First-principles data

At the ωB97M-V//r²SCAN+rVV10 level, the etch reaction LaCl3(s) + 3 HCOOH(g) → La(HCOO)3(g) + 3 HCl(g) of bulk crystalline LaCl₃ [P63/m] (remark: only r2SCAN+rVV10 has a lab check's verdict) shows an overall energy of reaction per atom etched of 3.34 eV.
At the r²SCAN+rVV10 level, the etch reaction PbF2(s) + pyridine(g) → PbF2(py)(g) (py = pyridine) of bulk crystalline PbF₂ [Fm-3m] shows an overall energy of reaction per atom etched of 1.58 eV.
At the RPBE//r²SCAN+rVV10 level, the reaction Mg* + 2 F* + 2 Htfac(g) → Mg vacancy + Mg(tfac)2(g) + 2 HF(g) (tfac = trifluoroacetylacetonate) at a top Mg atom (originally bonded to 5 F) on MgF₂(110) surface (1.58 nm² cell) (remark: r2SCAN+rVV10 missed its lab check on which materials etch) shows an overall energy of reaction per atom etched of 3.08 eV.
At the rev-vdW-DF2//r²SCAN+rVV10 level, the reaction Al* + 3 F* + CH3SH(g) → Al vacancy + AlF2(SCH3)(g) + HF(g) at a top Al atom (originally bonded to 3 O and 3 F) on fluorinated α-phase Al₂O₃(0001) with 15.3 F per square nanometre (1.37 nm² cell) (remark: r2SCAN+rVV10 missed its lab check on which materials etch) shows an overall energy of reaction per atom etched of 4.71 eV.
At the rev-vdW-DF2//r²SCAN+rVV10 level, the reaction Al* + 3 F* + 2 CH3COOH(g) → Al vacancy + AlF(CH3COO)2(g) + 2 HF(g) at a top Al atom (originally bonded to 5 F) on α-AlF3(01-12) at its fivefold site (1.92 nm² cell) (remark: r2SCAN+rVV10 missed its lab check on which materials etch) shows an overall energy of reaction per atom etched of 4.46 eV.
According to ωB97M-V//r²SCAN+rVV10, the etch reaction MnCl2(s) + 2 CF3COOH(g) → Mn(CF3COO)2(g) + 2 HCl(g) of bulk crystalline MnCl₂ [R-3m] (remark: only r2SCAN+rVV10 has a lab check's verdict) has an overall energy of reaction per atom etched of 2.72 eV.
At the r²SCAN+rVV10 level, the reaction Zr* + 4 F* + 3 HCOOH(g) → Zr vacancy + ZrF(HCOO)3(g) + 3 HF(g) at a top Zr atom (originally bonded to 6 F) on β-ZrF4(-111) (1.80 nm² cell) (remark: this method missed its lab check on which materials etch) shows an overall energy of reaction per atom etched of 3.24 eV.
According to RPBE//r²SCAN+rVV10, the etch reaction ZnF2(s) + 2 PEt3(g) → ZnF2(PEt3)2(g) of bulk crystalline ZnF₂ [P42/mnm] (remark: only r2SCAN+rVV10 has a lab check's verdict) has an overall energy of reaction per atom etched of 0.07 eV.
At the r²SCAN+rVV10 level, the reaction Sn* + 4 F* + 2 Si(CH3)3(OCH3)(g) → Sn vacancy + SnF2(OCH3)2(g) + 2 SiF(CH3)3(g) at a top Sn atom (originally bonded to 6 F) on SnF₄(001) surface (1.65 nm² cell) (remark: this method missed its lab check on which materials etch) shows an overall energy of reaction per atom etched of 3.97 eV.
According to r²SCAN+rVV10, the reaction Sc* + 3 F* + NH3(g) → Sc vacancy + ScF2(NH2)(g) + HF(g) at a top Sc atom (originally bonded to 5 F) on ScF₃(100) at its fivefold site (1.62 nm² cell) (remark: this method missed its lab check on which materials etch; includes a rearrangement of the surface; the vacancy's form may be peculiar to r2SCAN+rVV10) has an overall energy of reaction per atom etched of 6.70 eV.
According to RPBE//r²SCAN+rVV10, the reaction Ga* + 3 F* + NH3(g) → Ga vacancy + GaF2(NH2)(g) + HF(g) at a top Ga atom (originally bonded to 3 F and 2 O) on fluorinated β-Ga2O3(010), with 11.6 F per nm² (1.37 nm² cell) (remark: r2SCAN+rVV10 missed its lab check on which materials etch; the surface is metastable, as it has a lower form) has an overall energy of reaction per atom etched of 2.49 eV.
At the RPBE//r²SCAN+rVV10 level, the etch reaction SrF2(s) + TMEDA(g) → SrF2(TMEDA)(g) (TMEDA = tetramethylethylenediamine) of bulk SrF2 [Fm-3m] (remark: only r2SCAN+rVV10 has a lab check's verdict) shows an overall energy of reaction per atom etched of 2.35 eV.
At the HSE06-D3(BJ)//r²SCAN+rVV10 level, the reaction Hf* + 4 F* + 3 Al(CH3)3(g) → Hf vacancy + HfF(CH3)3(g) + 3 AlF(CH3)2(g) at a top Hf atom (originally bonded to 6 F) on HfF4(-111) (1.78 nm² cell) (remark: r2SCAN+rVV10 missed its lab check on which materials etch) shows an overall energy of reaction per atom etched of 3.53 eV.
At the r²SCAN+rVV10 level, the reaction Ga* + 3 F* + H(Me2amd)(g) → Ga vacancy + GaF2(Me2amd)(g) + HF(g) (Me2amd = N,N'-dimethylacetamidinate) at a top Ga atom (originally bonded to 6 F) on GaF₃(011̄2) surface at a six-coordinate site (2.01 nm² cell) (remark: this method missed its lab check on which materials etch) shows an overall energy of reaction per atom etched of 3.93 eV.
At the HSE06-D3(BJ)//r²SCAN+rVV10 level, the etch reaction NiF2(s) + HI(g) → NiFI(g) + HF(g) of bulk crystalline NiF₂ [P42/mnm] (remark: only r2SCAN+rVV10 has a lab check's verdict) shows an overall energy of reaction per atom etched of 2.45 eV.
At the r²SCAN+rVV10 level, the reaction Y* + 3 HCl(g) + 2 N2H4(g) → Y vacancy holding 3 H + YCl3(N2H4)2(g) at a top Y atom (originally bonded to 5 O) on bare (111) facet of bixbyite-structured Y₂O₃ (1.94 nm² cell) (remark: not checked against measurements) shows an overall energy of reaction per atom etched of -3.20 eV.
According to RPBE//r²SCAN+rVV10, the reaction Co* + 2 F* + 2 Sn(acac)2(g) → Co vacancy + Co(acac)2(g) + 2 SnF(acac)(g) at a top Co atom (originally bonded to 5 F) on CoF₂(110) surface (1.25 nm² cell) (remark: r2SCAN+rVV10 missed its lab check on which materials etch; another spin state is close in energy; its electronic state is in doubt) has an overall energy of reaction per atom etched of -0.23 eV.
At the r²SCAN+rVV10 level, the etch reaction PdCl2(s) + THF(g) → PdCl2(THF)(g) of bulk crystalline PdCl₂ [Pnnm] shows an overall energy of reaction per atom etched of 1.68 eV.
According to HSE06-D3(BJ)//r²SCAN+rVV10, the reaction La* + 3 F* + 3 Htfac(g) → La vacancy + La(tfac)3(g) + 3 HF(g) (tfac = trifluoroacetylacetonate) at a top La atom (originally bonded to 9 F) on LaF₃(0001) surface (1.33 nm² cell) (remark: r2SCAN+rVV10 missed its lab check on which materials etch) has an overall energy of reaction per atom etched of 4.83 eV.
According to RPBE//r²SCAN+rVV10, the reaction Zr* + 4 F* + SiH4(g) → Zr vacancy + ZrHF3(g) + SiH3F(g) at a top Zr atom (originally bonded to 6 F; already out on the surface, 6.4 Å from its lattice site) on F-terminated m-ZrO₂(1̄11) (18.0 F nm⁻²) (in a rebuilt form of the surface, 1.33 nm² cell) (remark: r2SCAN+rVV10 missed its lab check on which materials etch; the surface has many rebuilt forms, and lower ones may exist; the surface is metastable, as it has a lower form) has an overall energy of reaction per atom etched of 2.03 eV.
According to rev-vdW-DF2//r²SCAN+rVV10, the reaction Fe* + 2 HCl(g) + pyridine(g) → FeCl2(py)(g) + H2(g) (py = pyridine) at the added Fe atom (originally bonded to 4 Fe) on Fe(110) slab with an adatom (1.44 nm² cell) (remark: not checked against measurements) has an overall energy of reaction per atom etched of -1.17 eV.
At the r²SCAN+rVV10 level, the reaction Li* + F* + 2 CH3CN(g) → Li vacancy + LiF(CH3CN)2(g) at a top Li atom (originally bonded to 5 F) on LiF(100) surface (1.18 nm² cell) (remark: not checked against measurements) shows an overall energy of reaction per atom etched of 2.66 eV.
At the ωB97M-V//r²SCAN+rVV10 level, the etch reaction MgO(s) + 2 HCl(g) + 2 CH3CN(g) → MgCl2(CH3CN)2(g) + H2O(g) of bulk MgO [Fm-3m] (remark: only r2SCAN+rVV10 has a lab check's verdict) shows an overall energy of reaction per atom etched of -0.40 eV.
At the ωB97M-V//r²SCAN+rVV10 level, the reaction Cd* + 2 F* + HBr(g) → Cd vacancy + CdFBr(g) + HF(g) at a top Cd atom (originally bonded to 7 F) on CdF₂(111) surface (1.50 nm² cell) (remark: r2SCAN+rVV10 missed its lab check on which materials etch) shows an overall energy of reaction per atom etched of 3.59 eV.
According to ωB97M-V//r²SCAN+rVV10, the reaction Hf* + 4 F* + H(Me2amd)(g) → Hf vacancy + HfF3(Me2amd)(g) + HF(g) (Me2amd = N,N'-dimethylacetamidinate) at a top Hf atom (originally bonded to 6 F) on HfF₄(1̄11) surface (1.78 nm² cell) (remark: r2SCAN+rVV10 missed its lab check on which materials etch) has an overall energy of reaction per atom etched of 3.10 eV.